First-principles data

Task: estimate the r2SCAN+rVV10 with independent particles and G0W0's gap, at 589 nm result for Re3Se4Cl (space group No. 2) (gap: G0W0, wavelength: 589, thickness: 500).
Answer: index of refraction at λ = 589 nm (if hν is below the direct bandgap) 4.03 and optical birefringence at λ = 589 nm (provided ħω is below the direct bandgap) 0.754